Calculated properties

PBEsol+DMFT gives CoCu3Mo4Nb4Ti4 [P-43m] a largest long-lived d-shell local moment in the paramagnetic state of 0.649 μ_B, a max. instantaneous d moment of 1.754 μ_B and a quasiparticle mass enhancement factor m*/m_b of 1.280.
DD-PBE0 predicts that BaCdH4F8 [F222] has a theoretical smallest valence-to-conduction band gap at the same k-point of 11.25 eV.